Computed values

compound & case & functional & remark & reaction energy (from the separated reactants to the separated products) [eV] & reaction energy (from the separated reactants to the separated products, at the best site found) [eV] & reaction energy (from the separated reactants to the adsorbed products, before desorption) [eV] & desorption energy of the gaseous product [eV] \\
\hline
α-cristobalite SiO2(101) with 4.9 NH2 per nm² & etch step (*O)3Si(NH2) + HCl(g) → (*O)3SiCl + NH3(g) (HCl replacing NH2), in-plane cell area of 1.63 nm² & HSE06-D3(BJ)//r2SCAN+rVV10 & not checked against measurements; the surface is metastable, as it has a lower form & -0.26 & -0.34 & -0.59 & 0.33 \\